| Crystal | Symmetry | Case | Theory | Density of states within about 0.4 eV of the Fermi level [states/eV per atom] |
|---|---|---|---|---|
| rocksalt ZrC | No. 225 | sulfur atom occupying a carbon lattice site, 1/16 substitution | AM05 | 0.204 |